First-principles data

DFT (PBE) run on NbTaSc2Sr4O12 in I4/mmm, #139 (remark: doubtful: it includes the strain energy of another functional's geometry) finished: ΔE_mix vs. P4/mmm Sr2ScTaO6 and P4/mmm Sr2ScNbO6 = -0.006 meV atom⁻¹